Relaxed structures from a DFT study of vanadium (V, which isn't a vacancy) on Si's site next to interstitial C in SiC (P63mc)

They can include metastable forms and reference structures, such as a clean host or a free molecule. Learned potentials proposed many of the starting structures, and made any amorphous part.

A periodic cell (C201Si199V, charge -1), relaxed in r2SCAN:
401
Lattice="15.3893 0 0 -7.6947 13.3275 0 0 0 20.1545" pbc="T T T"
Si 9.238 5.331 -0.002
Si 12.306 5.331 -0.002
Si -0.003 10.667 -0.002
Si 6.158 10.667 -0.002
Si -1.537 13.323 -0.002
Si 7.691 13.323 -0.002
C 3.077 5.331 0.974
C -0.002 0.001 1.891
C 3.077 0.006 1.891
C 6.156 0.001 1.891
C 9.233 0 1.889
C 12.311 0 1.889
C -1.535 2.668 1.888
C 1.548 2.68 1.898
C 4.606 2.68 1.898
C 7.69 2.668 1.888
C 10.772 2.666 1.889
C -3.079 5.33 1.891
C 0.017 5.333 1.898
C 6.138 5.333 1.898
C 9.233 5.33 1.891
C -4.617 7.996 1.89
C -1.534 7.994 1.891
C 1.546 7.981 1.898
C 4.609 7.981 1.898
C 7.689 7.994 1.891
C -6.157 10.663 1.89
C -3.078 10.663 1.89
C 0 10.663 1.891
C 3.077 10.658 1.888
C 6.154 10.663 1.891
C 3.077 5.331 2.36
Si 0.007 1.78 2.517
Si 3.077 1.787 2.53
Si 6.148 1.78 2.517
Si 9.23 1.779 2.516
Si 12.314 1.779 2.516
Si -1.534 4.448 2.517
Si 7.688 4.448 2.517
Si 10.772 4.443 2.52
Si -3.076 7.108 2.517
Si 0.008 7.104 2.53
Si 6.147 7.104 2.53
Si 9.23 7.108 2.517
Si -4.617 9.774 2.517
Si -1.538 9.772 2.517
Si 1.537 9.766 2.517
Si 4.618 9.766 2.517
Si 7.693 9.772 2.517
Si -6.155 12.442 2.517
Si -3.08 12.442 2.517
Si -0.001 12.439 2.52
Si 3.077 12.436 2.516
Si 6.155 12.439 2.52
Si 1.502 4.422 2.625
Si 4.653 4.422 2.625
Si 3.077 7.151 2.625
C -0.001 1.774 4.42
C 3.077 1.782 4.433
C 6.156 1.774 4.42
C 9.233 1.778 4.414
C 12.311 1.778 4.414
C -1.543 4.444 4.42
C 7.697 4.444 4.42
C 10.772 4.443 4.417
C -3.078 7.109 4.416
C 0.003 7.106 4.433
C 6.151 7.106 4.433
C 9.233 7.109 4.416
C -4.617 9.774 4.415
C -1.54 9.773 4.416
C 1.536 9.776 4.42
C 4.619 9.776 4.42
C 7.694 9.773 4.416
C -6.156 12.44 4.416
C -3.079 12.44 4.416
C 0 12.439 4.417
C 3.077 12.439 4.414
C 6.155 12.439 4.417
C 1.504 4.423 4.507
C 4.651 4.423 4.507
C 3.077 7.149 4.507
Si -0.001 -0.001 5.038
Si 3.077 0.002 5.042
Si 6.155 -0.001 5.038
Si 9.233 0 5.035
Si 12.311 0 5.035
Si -1.539 2.666 5.037
Si 7.694 2.666 5.037
Si 10.772 2.666 5.035
Si -3.08 5.332 5.038
Si 9.234 5.332 5.038
Si -4.617 7.997 5.036
Si -1.538 7.996 5.042
Si 7.693 7.996 5.042
Si -6.156 10.662 5.036
Si -3.079 10.662 5.036
Si -0.001 10.663 5.038
Si 3.077 10.662 5.037
Si 6.156 10.663 5.038
Si 1.531 2.654 5.074
Si 4.624 2.654 5.074
Si -0.014 5.331 5.074
Si 3.077 5.331 5.07
Si 6.169 5.331 5.074
Si 1.532 8.009 5.074
Si 4.623 8.009 5.074
C 0 -0.001 6.93
C 6.154 -0.001 6.93
C 9.233 0 6.926
C 12.311 0 6.926
C -1.539 2.666 6.929
C 7.694 2.666 6.929
C 10.772 2.666 6.926
C -3.079 5.333 6.93
C 9.234 5.333 6.93
C -4.617 7.998 6.928
C -1.542 7.999 6.934
C 7.697 7.999 6.934
C -6.156 10.662 6.928
C -3.079 10.662 6.928
C -0.002 10.663 6.93
C 3.077 10.662 6.929
C 6.157 10.663 6.93
C -4.617 13.325 6.934
C 1.538 2.655 6.956
C 4.617 2.655 6.956
C -0.01 5.336 6.956
C 3.077 5.331 6.957
C 6.165 5.336 6.956
C 1.529 8.003 6.956
C 4.625 8.003 6.956
Si 1.539 0.882 7.57
Si 4.616 0.882 7.57
Si 7.694 0.888 7.556
Si 10.772 0.889 7.555
Si 13.85 0.888 7.556
Si -0.002 3.553 7.569
Si 3.077 3.551 7.575
Si 6.157 3.553 7.569
Si 9.234 3.555 7.556
Si 12.31 3.555 7.556
Si -1.545 6.224 7.57
Si 1.535 6.222 7.575
Si 4.62 6.222 7.575
Si 7.7 6.224 7.57
Si 10.772 6.221 7.557
Si -3.08 8.886 7.559
Si -0.007 8.889 7.57
Si 3.077 8.888 7.569
Si 6.161 8.889 7.57
Si 9.235 8.886 7.559
Si -4.617 11.549 7.559
Si -1.54 11.55 7.557
Si 1.538 11.551 7.556
Si 4.617 11.551 7.556
Si 7.695 11.55 7.557
C 1.539 0.884 9.462
C 4.616 0.884 9.462
C 7.694 0.888 9.452
C 10.772 0.889 9.451
C 13.85 0.888 9.452
C -0.002 3.553 9.46
C 3.077 3.552 9.465
C 6.157 3.553 9.46
C 9.234 3.555 9.452
C 12.31 3.555 9.452
C -1.544 6.223 9.462
C 1.537 6.221 9.465
C 4.618 6.221 9.465
C 7.698 6.223 9.462
C 10.772 6.222 9.452
C -3.08 8.886 9.455
C -0.005 8.888 9.462
C 3.077 8.888 9.46
C 6.16 8.888 9.462
C 9.235 8.886 9.455
C -4.617 11.549 9.455
C -1.541 11.55 9.452
C 7.696 11.55 9.452
C 1.537 11.551 9.452
C 4.618 11.551 9.452
Si 9.233 0 10.074
Si 12.311 0 10.074
Si 1.537 2.664 10.08
Si 4.617 2.664 10.08
Si 7.697 2.665 10.074
Si 10.772 2.666 10.074
Si 13.847 2.665 10.074
Si -0.003 5.332 10.08
Si 3.077 5.331 10.081
Si 6.158 5.332 10.08
Si 9.236 5.333 10.077
Si 12.308 5.333 10.077
Si -4.617 7.998 10.078
Si -1.543 7.999 10.081
Si 1.537 7.999 10.08
Si 4.618 7.999 10.08
Si 7.698 7.999 10.081
Si -6.156 10.662 10.078
Si -3.079 10.662 10.078
Si -0.003 10.664 10.077
Si 3.077 10.665 10.074
Si 6.158 10.664 10.077
Si -4.617 13.323 10.081
Si -1.539 13.325 10.077
Si 7.694 13.325 10.077
C 9.233 0.001 11.962
C 12.311 0.001 11.962
C 1.537 2.664 11.966
C 4.618 2.664 11.966
C 7.698 2.664 11.958
C 10.772 2.666 11.962
C 13.846 2.664 11.958
C -0.003 5.331 11.966
C 3.077 5.331 11.964
C 6.158 5.331 11.966
C 9.236 5.332 11.963
C 12.308 5.332 11.963
C -4.617 7.997 11.967
C -1.543 7.999 11.966
C 1.538 7.999 11.966
C 4.617 7.999 11.966
C 7.697 7.999 11.966
C -6.156 10.662 11.967
C -3.079 10.662 11.967
C -0.003 10.665 11.963
C 3.077 10.667 11.958
C 6.157 10.665 11.963
C -4.617 13.324 11.966
C -1.538 13.325 11.963
C 7.693 13.325 11.963
Si -0.006 1.774 12.588
Si 3.077 1.774 12.592
Si 6.161 1.774 12.588
Si 9.235 1.777 12.594
Si 12.309 1.777 12.594
Si -1.545 4.44 12.588
Si 1.54 4.444 12.594
Si 4.615 4.444 12.594
Si 7.7 4.44 12.588
Si 10.772 4.442 12.595
Si -3.079 7.108 12.598
Si -0.004 7.11 12.592
Si 3.077 7.107 12.594
Si 6.158 7.11 12.592
Si 9.234 7.108 12.598
Si -4.617 9.774 12.599
Si -1.54 9.775 12.598
Si 1.538 9.78 12.588
Si 4.616 9.78 12.588
Si 7.694 9.775 12.598
Si -6.157 12.439 12.598
Si -3.078 12.439 12.598
Si 0 12.44 12.595
Si 3.077 12.441 12.594
Si 6.154 12.44 12.595
C -0.011 1.771 14.473
C 3.077 1.774 14.479
C 6.166 1.771 14.473
C 9.236 1.776 14.487
C 12.308 1.776 14.487
C -1.55 4.436 14.473
C 1.538 4.443 14.485
C 4.616 4.443 14.485
C 7.705 4.436 14.473
C 10.772 4.441 14.488
C -3.079 7.108 14.492
C -0.004 7.11 14.479
C 3.077 7.108 14.485
C 6.158 7.11 14.479
C 9.234 7.108 14.492
C -4.617 9.774 14.494
C -1.539 9.775 14.492
C 1.539 9.786 14.474
C 4.616 9.786 14.473
C 7.694 9.775 14.492
C -6.157 12.439 14.492
C -3.078 12.439 14.492
C 0.001 12.44 14.488
C 3.077 12.443 14.487
C 6.154 12.44 14.488
Si 3.077 0.002 15.117
Si 6.158 0 15.113
Si 9.234 0.001 15.114
Si 12.31 0.001 15.114
Si 15.386 0 15.113
Si 1.526 2.657 15.088
Si 4.629 2.657 15.088
Si 7.698 2.664 15.109
Si 10.772 2.665 15.114
Si 13.846 2.664 15.109
Si -0.015 5.325 15.088
Si 3.077 5.331 15.126
Si 6.169 5.325 15.088
Si 9.235 5.329 15.113
Si 12.309 5.329 15.113
Si -4.617 7.996 15.119
Si -1.538 7.996 15.117
Si 1.537 8.012 15.088
Si 4.618 8.012 15.088
Si 7.693 7.996 15.117
Si -6.157 10.663 15.119
Si -3.078 10.663 15.119
Si 0.001 10.665 15.113
Si 3.077 10.667 15.109
Si 6.154 10.665 15.113
C 3.077 0.002 17.006
C 9.234 0.001 17.002
C 12.31 0.001 17.002
C 1.512 2.645 16.951
C 4.643 2.645 16.951
C 7.698 2.664 16.997
C 10.772 2.665 17.002
C 13.846 2.664 16.997
C -0.032 5.319 16.951
C 3.077 5.331 17.035
C 6.187 5.319 16.951
C 9.238 5.329 17
C 12.306 5.329 17
C -4.617 7.997 17.006
C -1.538 7.996 17.006
C 1.534 8.03 16.951
C 4.621 8.03 16.951
C 7.693 7.996 17.006
C -6.157 10.663 17.006
C -3.078 10.663 17.006
C -0.001 10.668 17
C 3.077 10.667 16.997
C 6.156 10.668 17
C -1.535 13.325 17
C 7.69 13.325 17
Si 1.531 0.886 17.637
Si 4.624 0.886 17.637
Si 7.695 0.889 17.634
Si 10.772 0.889 17.634
Si 13.849 0.889 17.634
Si 3.077 3.459 17.563
Si 0.001 3.555 17.618
Si 6.154 3.555 17.618
Si 9.234 3.554 17.634
Si 12.311 3.554 17.634
Si -1.545 6.215 17.637
Si 7.7 6.215 17.637
Si 10.772 6.217 17.636
Si 1.456 6.268 17.563
Si 4.699 6.268 17.563
Si -3.077 8.885 17.639
Si 0.001 8.893 17.637
Si 3.077 8.884 17.618
Si 6.154 8.893 17.637
Si 9.232 8.885 17.639
Si -4.617 11.553 17.639
Si -1.537 11.552 17.636
Si 1.539 11.552 17.634
Si 4.616 11.552 17.634
Si 7.692 11.552 17.636
C 3.077 3.324 19.369
C 1.339 6.335 19.369
C 4.816 6.335 19.369
C 1.519 0.873 19.534
C 4.636 0.873 19.534
C 7.696 0.889 19.53
C 10.772 0.889 19.53
C 13.848 0.889 19.53
C 0.006 3.558 19.519
C 6.149 3.558 19.519
C 9.234 3.552 19.53
C 12.31 3.552 19.53
V 3.077 5.331 19.502
C -1.563 6.211 19.534
C 7.718 6.211 19.534
C 10.772 6.218 19.531
C -3.078 8.885 19.533
C -0.005 8.91 19.534
C 3.077 8.878 19.519
C 6.16 8.91 19.534
C 9.233 8.885 19.533
C -4.617 11.551 19.533
C -1.538 11.552 19.531
C 1.54 11.553 19.53
C 4.615 11.553 19.53
C 7.693 11.552 19.531
Si 3.077 0.008 20.149
Si -1.531 2.671 20.148
Si 1.556 2.671 20.143
Si 4.599 2.671 20.143
Si 7.686 2.671 20.148
Si 0.013 5.344 20.143
Si 6.142 5.344 20.143
Si -1.533 7.993 20.15
Si 1.534 7.979 20.143
Si 4.621 7.979 20.143
Si 7.688 7.993 20.149
Si 3.077 10.653 20.148
Si 9.234 0.001 20.152
Si 12.31 0.001 20.152
Si 10.772 2.665 20.152
Si -4.617 7.996 20.152
Si -6.157 10.663 20.152
Si -3.077 10.663 20.152
